At the DFT-PBEsol level, Rb2Zn2OSe2 [C2/m, no. 12] (-1% uniaxial deformation along [100]) shows a strain-induced change in total energy of 0.619 meV atom⁻¹ and an applied uniaxial stress (σ > 0 for tension) of -0.849 GPa.

At the rVV10 level, Hf3ZrSe5Te3 [P3m1, no. 156] shows a N(E) within ~0.4 eV of EF of 0.254 states/eV per atom, a VRH shear modulus G of 20.59 GPa, a Hill-averaged Young's modulus of 50.95 GPa, an elastic modulus C11 of 88.70 GPa, an elastic modulus C12 of 18.55 GPa and an elastic modulus C13 of 12.71 GPa.

At the DFT-r2SCAN level, Cu2HgGeS2Te2 [Fmm2, no. 42] (biaxially strained by +0.8% in the (010) plane) shows a N(E) within ~0.2 eV of EF of 0.087 states/eV per atom, a strain-induced change in total energy of 1.061 meV atom⁻¹ and an average in-plane stress (σxx + σyy)/2 (tensile > 0) of 0.859 GPa.

According to MACE-MPA-0 (machine-learned potential), Sc3As2Bi [P-3m1, no. 164] has a frequency of the lowest Γ-point optical mode (negative values denote imaginary frequencies) of 79.63 cm-1.